compound	space group	case	method	remark	formation energy per atom [eV per atom]
tetragonal EuRu2As2	No. 139	-	DFT (PBEsol)	-	-0.73
CaHF	Pmc21	-	SevenNet-l3i5+D3(BJ) (machine-learned potential)	-	-2.30
NiAu6Cu5	Immm	-	DFT-LDA	doubtful: it includes the strain energy of another functional's geometry	0.00
tetragonal Y2O2BrI	No. 99	2D sheet, 1 layer thick	rVV10	-	-3.06
Zr8C5N3	R-3m	-	r2SCAN+SOC	-	-1.45
CoIr2Cu3Al3	Fmm2	-	DFT (PBEsol)	-	-0.35
tetragonal MgCd2ZnTe4	No. 111	-	PET-OMAD-S (machine-learned potential)	-	-0.49
Ba4AuAg2	C2/m	-	r2SCAN-L	doubtful: it includes the strain energy of another functional's geometry	-0.39
InBiS2	C2/m	-	SevenNet-l3i5 (machine-learned potential)	-	-0.43
triclinic Ba2Sb2AsP3	No. 1	-	HSE06 hybrid DFT	doubtful: it includes the strain energy of another functional's geometry	-0.68
orthorhombic SrGaBi	No. 62	-	r2SCAN+SOC	-	-0.66
tetragonal Nb4N5	No. 87	-	DFT (PBEsol)	-	-1.27
TaSn2S2Se4	C2/m	sheet, 1 layer	SG4	doubtful: it includes the strain energy of another functional's geometry	-0.50
orthorhombic FeNi5	No. 65	-	MACE-MPA-0 (machine-learned potential)	-	-0.06
monoclinic Sc8PdCu2	No. 12	-	DFT (PBEsol)	-	-0.26
monoclinic Sc2Fe3RuC2P2	No. 8	-	PET-OMat-S (machine-learned potential)	-	-0.69
orthorhombic TaNbCo	No. 69	-	DFT (PBEsol)	-	-0.23
tetragonal Ti2GeO6	No. 136	-	SevenNet-0+D3(BJ) (machine-learned potential)	-	-2.63
orthorhombic Ca2Pt2Sn	No. 71	-	r2SCAN+SOC	doubtful: it includes the strain energy of another functional's geometry	-0.96
orthorhombic Nb4SeS	No. 74	-	MS-PBEl	doubtful: it includes the strain energy of another functional's geometry	-0.56
monoclinic Cs2RbKCd4P4	No. 12	-	PET-OMat-S (machine-learned potential)	-	-0.33
Cs2TiClBr5	I4mm	-	DFT-LDA	doubtful: it includes the strain energy of another functional's geometry	-1.92
Sr2Zn2In3Ga3	C2	-	PET-OMat-S (machine-learned potential)	-	-0.33
monoclinic BiSbSeTe2	No. 10	-	TM	doubtful: it includes the strain energy of another functional's geometry	-0.26